Compound; Symmetry; Case; Theory; Remark; Substitution energy [eV]
trigonal ZrMoSeTe3; P3m1; I_Te (site 3 of 3), 1 in 12; r2SCAN+rVV10; -; -0.70
orthorhombic VWGeSi3; Amm2; Mo_W, 1 in 6; r²SCAN; -; -0.45
rhombohedral AgInSe2; R-3m; Co_Ag, 1 in 7; r2SCAN+rVV10; -; 1.29
Cu2InGaSe4; I-42m; Zn substituting for Ga, 1 in 4; AM05; -; 0.38
monoclinic Rh3Bi2Se2; C2/m; Cl_Se, 1 in 8; GGA-PBEsol; -; 0.30
B2 NiAl; -; vanadium atom occupying a Ni lattice site, 1 in 16; vdW-DF; doubtful: it includes the strain energy of another functional's geometry; 1.59
triclinic Ta4VMoC4; P-1; Sc_Ta (site 2 of 2), 1 in 12; PET-OMAD-S (machine-learned potential); -; 0.03
C54 RuAl2; -; Pt_Al, 1 in 16; SevenNet-0 (machine-learned potential); -; -0.46